DFT results

We ran PBEsol on the Zn_Ag defect in Au6AgSn5 in Pm (1/4 substitution) and found that its ΔE_sub is -0.44 eV. We ran HSE06 on Re substituting for Si in C40 CrSi2 in P6222 (1 in 18) (remark: doubtful: the cell isn't fully relaxed) and found that its ΔE_sub is 3.41 eV.